First-principles data

Crystal	Symmetry	Method	Electron-phonon resistivity at 300 K [μΩ-cm]
KSrPd3Au	R3m	r2SCAN	27.4
ScPtZn	Cmcm	PBEsol	14.2
hexagonal ThAg$_2$	No. 191	r2SCAN	20.6
orthorhombic LiSrSnGe	No. 63	PBEsol	25.0
hexagonal PdPtCu$_2$	No. 187	PBEsol	3.5
rhombohedral Pd$_3$HgPbS$_2$	No. 166	PBEsol	37.1
orthorhombic Sr$_4$AlGe$_3$	No. 25	r2SCAN	50.9
tetragonal LiPdH$_2$	No. 123	PBEsol	8.6